Simulation summary

With r2SCAN meta-GGA, we obtain for monoclinic C1 Ca2 [C2/m, No. 12] (spin-restricted) a ΔE$_{f}$ of -0.09 eV atom⁻¹.